Simulation summary

r2SCAN+U gives LaAcCr2O8 (I-4m2) an Ac 6d electron count per atom (filled states) of 1.0, an occupied Ac 6d band centre relative to the VBM of -4.54 eV, an Ac 5f electron count per atom (filled states) of 0.4, an occupied Ac 5f band centre relative to the VBM of -3.81 eV, an O 2p electron count per atom (filled states) of 4.7 and an occupied O 2p band centre relative to the VBM of -3.98 eV. r2SCAN gives HfPdAu4 (C2/m) a 5d-projected local density of states at the Fermi level per eV per hafnium atom of 0.71, a 4d-projected local density of states at the Fermi level per eV per palladium atom of 0.24 and a 5d-projected local density of states at the Fermi level per eV per gold atom of 0.061. HSE06 predicts that AgIrO3 (P-1) has a calculated band-gap energy of 0.70 eV. r2SCAN gives La2NiTiS5 (Cmc21) an E_form of -1.91 eV/atom.